Calculated properties

compound; space group; system; functional; remark; result
Lu3Ru2Pt; P4/mmm, tetragonal; -; MACE-MPA-0 (machine-learned potential); without LO-TO splitting; highest-frequency Γ mode without LO–TO splitting 146 cm⁻¹
Mg2AsN3; Cmc21, orthorhombic; -; HSE06; -; longest center-to-vertex distance in the As coordination polyhedron 1.851 Å
LiBGeS4; I-4, tetragonal; I-4 ordered phase, 100% dissimilar pairs; PBEsol; -; volume per atom 18.7 Å3/atom
Pt4NiCu5; C2/m, monoclinic; -; r2SCAN; -; "lattice constant a 13.56 Å; b 3.791 Å; cell parameter along the c axis 5.263 Å; mass density 14.65 g cm⁻³; mean distance to the closest neighbouring atom 2.589 Å; β (conventional cell) 104.3 °"
BaRhSi; P213; -; rSCAN; -; average DOS within approximately ±0.4 eV of the Fermi level 0.662 states/eV per atom
Cs2RbAsF6; Fm-3m, cubic; -; PBEsol; -; volume per atom 20.7 Å3/atom
Ti9O17; P-1, triclinic; (010) biaxial strain, ε = +2%; HSE06; -; calculated VBM–CBM gap 0.00 eV
YbYO4; Cm, monoclinic; -; PBEsol; doubtful; hole conductivity effective mass (directional harmonic mean) 1.915 m_e